{"compound": "Sr2CrTaO6", "space_group": "I4/m", "system": "neutral Sr vacancy, 30-atom cell", "method": "hybrid DFT (HSE06)", "remark": "not the ground state", "net spin moment of the cell [μB]": 7}
{"compound": "AlRuCrHf", "space_group": "F-43m", "system": "neutral v_Al, simulation box of 32 atoms", "method": "DFT (LDA)", "remark": "doubtful", "net spin moment of the cell [μB]": 25}
{"compound": "K2TeBr4I2", "space_group": "I4/m", "system": "Bi_Te, sublattice concentration 1/4", "method": "DFT (PBEsol)", "remark": "doubtful", "net spin moment of the cell [μB]": 0.198, "largest spin moment on one atom [μB]": 0.019}
{"compound": "hexagonal LaBr3", "system": "O_Br, x_O = 16.7%", "method": "PBEsol+SOC", "net spin moment of the cell [μB]": 0.987, "largest spin moment on one atom [μB]": 0.343, "largest orbital moment on one atom, in size [μB]": 0.036}
{"compound": "InFe4Ta", "space_group": "F-43m", "system": "neutral Fe_Ta, simulation box of 24 atoms", "method": "hybrid DFT (HSE06)", "net spin moment of the cell [μB]": 41.8, "largest spin moment on one atom [μB]": 3.077}
{"compound": "K3CuC4N4", "space_group": "R3c", "system": "As substituting for C (2-fold site), 1 in 8", "method": "DFT (r2SCAN)", "net spin moment of the cell [μB]": 1, "largest spin moment on one atom [μB]": 0.347}
{"compound": "ZnCd2Mg3Te6", "space_group": "P-4m2", "system": "Bi_Te (site 2 of 3), sublattice concentration 1/24", "method": "DFT (LDA)", "remark": "doubtful", "net spin moment of the cell [μB]": 0.985, "largest spin moment on one atom [μB]": 0.359}
{"compound": "hexagonal Mg3BN3", "system": "Ru_Mg (4-fold site), sublattice concentration 1/18", "method": "vdW-DF2", "net spin moment of the cell [μB]": 2, "largest spin moment on one atom [μB]": 1.393}